First-principles data

Ga-Zn-O in the amorphous phase (Ga:Zn at. ratio 1:1), Zn atom (neighbours O at 1.95, 1.99 and 2.04 Å; H at 1.64 Å; nearest metal Zn at 2.84 Å; 1.64 Å from the defect) at interstitial H (charge -1; as H on metal; nearest metals Zn at 1.6 Å, Ga at 1.8 Å, Zn at 2.4 Å, Ga at 3.0 Å and Zn at 3.1 Å)
functional: r2SCAN meta-GGA
remark: such values missed their lab check; a learned potential made the glass; usually not the lowest form at this charge
C_Q(⁶⁷Zn): 16.8 MHz
η_Q: 0.26

Ga-Zn-O in the amorphous phase (Ga:Zn at. ratio 1:5), Zn atom (bonded to 4 O at 1.90 to 2.07 Å) (the lower in coupling of 2 such), pristine structure from quench run 5
functional: r²SCAN with semicore states
remark: such values missed their lab check; a learned potential made the glass
C_Q(⁶⁷Zn): 22.8 MHz

In-Zn-O in the amorphous phase (In:Zn at. ratio 1:3), Zn atom (bonded to 4 O; 3.67 Å from the defect) at an O vacancy (charge 0; the missing O was bonded to 2 In and 2 Zn; nearest metals Zn at 1.8 Å, In at 2.2 Å, In at 2.2 Å, Zn at 2.4 Å and Zn at 3.1 Å)
functional: r2SCAN meta-GGA
remark: such values missed their lab check; a learned potential made the glass; it may ionize in a larger cell
C_Q(⁶⁷Zn): -19.1 MHz
η_Q: 0.31

amorphous Ga-Zn oxide (Ga:Zn = 2:1), Zn atom (bonded to 4 O; 3.74 Å from the defect) at an O vacancy holding two H (charge 0; as two H on metals; the missing O was bonded to 2 Ga and 2 Zn; nearest metals Zn at 1.7 Å, Ga at 2.0 Å, Ga at 2.2 Å, Zn at 2.4 Å and Zn at 3.5 Å)
functional: r2SCAN meta-GGA
remark: such values missed their lab check; a learned potential made the glass; the sign means little, as η is near 1
C_Q(⁶⁷Zn): 17.0 MHz
η_Q: 0.90

Ga-Zn-O in the amorphous phase (Ga:Zn at. ratio 1:2), Zn atom (neighbours O at 1.95, 1.96 and 2.05 Å; H at 1.64 Å; nearest metal Zn at 2.65 Å; 1.64 Å from the defect) at an O vacancy holding two H (charge +2; as one H on metal and a hydroxyl; the missing O was bonded to 1 Ga and 3 Zn; nearest metals Zn at 1.7 Å, Zn at 2.0 Å, Zn at 2.9 Å, Ga at 3.0 Å and Zn at 3.1 Å)
functional: LAK on r²SCAN geometries
remark: such values missed their lab check; a learned potential made the glass; includes a lasting rearrangement of the glass
C_Q(⁶⁷Zn): 15.6 MHz
η_Q: 0.79

amorphous In-Zn oxide (In:Zn = 2:1), Zn atom (bonded to 5 O; 3.91 Å from the defect) at an O vacancy (charge 0; the missing O was bonded to 1 In and 3 Zn; nearest metals Zn at 1.9 Å, In at 2.2 Å, Zn at 2.3 Å, Zn at 2.3 Å and In at 3.3 Å)
functional: LAK on r²SCAN geometries
remark: such values missed their lab check; a learned potential made the glass; includes a lasting rearrangement of the glass
C_Q(⁶⁷Zn): -22.8 MHz

In-Zn-O in the amorphous phase (In:Zn at. ratio 1:2), Zn atom (bonded to 4 O; 2.75 Å from the defect) at interstitial H (charge -1; as a hydroxyl; nearest metals Zn at 2.4 Å, Zn at 2.4 Å, In at 2.6 Å, In at 2.7 Å and Zn at 2.7 Å)
functional: r2SCAN meta-GGA
remark: such values missed their lab check; a learned potential made the glass; it may ionize in a larger cell; metals trap two of the electrons, and in HSE06 such forms are almost never as stable as charge +1; includes a lasting rearrangement of the glass
C_Q(⁶⁷Zn): -21.1 MHz
η_Q: 0.60

low-density amorphous structure of InGaZnO4 at 4.75 grams per cubic centimetre, Zn atom (bonded to 4 O; 3.33 Å from the defect) at interstitial H (charge +1; as a hydroxyl; nearest metals Ga at 2.4 Å, Zn at 2.6 Å, In at 2.7 Å, Ga at 3.2 Å and Zn at 3.3 Å)
functional: HSE06 on r²SCAN geometries
remark: such values missed their lab check; a learned potential made the glass; includes a lasting rearrangement of the glass
C_Q(⁶⁷Zn): -15.1 MHz

a-In–Ga–Zn–O with cation ratio In:Ga:Zn = 5:1:6, Zn atom (bonded to 5 O; 2.65 Å from the defect) at an O vacancy holding two H (charge +2; as one H on metal and a hydroxyl; the missing O was bonded to 4 Zn; nearest metals Zn at 1.9 Å, Zn at 1.9 Å, Zn at 2.0 Å, Zn at 2.0 Å and Ga at 3.6 Å)
functional: LAK on r²SCAN geometries
remark: such values missed their lab check; a learned potential made the glass
C_Q(⁶⁷Zn): 15.4 MHz

a-In–Ga–Zn–O with cation ratio In:Ga:Zn = 5:1:3, Zn atom (bonded to 3 O; to 5 O without the defect; 3.36 Å from the defect) at interstitial H (charge -1; as H on metal; nearest metals In at 1.8 Å, In at 1.9 Å, Zn at 2.8 Å, Ga at 2.9 Å and Zn at 3.2 Å)
functional: LAK on r²SCAN geometries
remark: such values missed their lab check; a learned potential made the glass; usually not the lowest form at this charge
C_Q(⁶⁷Zn): 44.6 MHz

In-Zn-O in the amorphous phase (In:Zn at. ratio 1:5), Zn atom (bonded to 4 O; 2.12 Å from the defect) at an O vacancy (charge +2; the missing O was bonded to 4 Zn; nearest metals Zn at 1.9 Å, Zn at 2.0 Å, Zn at 2.1 Å, Zn at 2.9 Å and Zn at 3.3 Å)
functional: HSE06 on r²SCAN geometries
remark: such values missed their lab check; a learned potential made the glass
C_Q(⁶⁷Zn): -10.2 MHz

a-In–Ga–Zn–O with cation ratio In:Ga:Zn = 1:1:2, Zn atom (bonded to 4 O at 1.93 to 1.99 Å), pristine structure from quench run 7
functional: r²SCAN with semicore states
remark: such values missed their lab check; a learned potential made the glass
C_Q(⁶⁷Zn): 31.2 MHz